1. orthorhombic Sn3GaSr4 in Pmm2: r2SCAN Sn 5p orbital occupancy per atom 3.6, tin 5p band centre (filled states only, Fermi level at zero) -1.94 eV
2. monoclinic NiV2Ge in P21/m: r2SCAN Ge 4p orbital occupancy per atom 3.3, germanium 4p band centre (filled states only, Fermi level at zero) -4.06 eV
3. triclinic C26H18Cl2N2Pd in P-1: r2SCAN+rVV10 N 2p orbital occupancy per atom 3.5, occupied N 2p band center relative to the valence band maximum -5.33 eV, H 1s orbital occupancy per atom 0.7, occupied H 1s band center relative to the valence band maximum -5.96 eV, Pd 4d orbital occupancy per atom 8.7, occupied Pd 4d band center relative to the valence band maximum -1.68 eV
4. monoclinic Zn3AsIBr2 in Pm: r2SCAN+rVV10 I 5p orbital occupancy per atom 5.5, occupied I 5p band center relative to the valence band maximum -2.91 eV, Br 4p orbital occupancy per atom 5.6, occupied Br 4p band center relative to the valence band maximum -3.41 eV
5. monoclinic CoCl2·4H2O in P21/c: r2SCAN+U+rVV10 Cl 3p orbital occupancy per atom 5.6, occupied Cl 3p band center relative to the valence band maximum -1.42 eV
6. ScMg2Rh3 in P-3m1: r2SCAN Sc 3d orbital occupancy per atom 1.8, scandium 3d band centre (filled states only, Fermi level at zero) -2.38 eV, Rh 4d orbital occupancy per atom 8.7, rhodium 4d band centre (filled states only, Fermi level at zero) -2.07 eV
7. orthorhombic In5CuRh6 in Cmmm: r2SCAN Rh 4d orbital occupancy per atom 8.5, rhodium 4d band centre (filled states only, Fermi level at zero) -2.28 eV, Cu 3d orbital occupancy per atom 9.7, copper 3d band centre (filled states only, Fermi level at zero) -2.15 eV, In 5s orbital occupancy per atom 1.0, indium 5s band centre (filled states only, Fermi level at zero) -6.76 eV
8. trigonal MoSrAsO6 in P312: r2SCAN+U Mo 4d orbital occupancy per atom 3.4, occupied Mo 4d band center relative to the valence band maximum -4.56 eV, As 4s orbital occupancy per atom 0.7, occupied As 4s band center relative to the valence band maximum -10.02 eV, As 4p orbital occupancy per atom 1.1, occupied As 4p band center relative to the valence band maximum -6.50 eV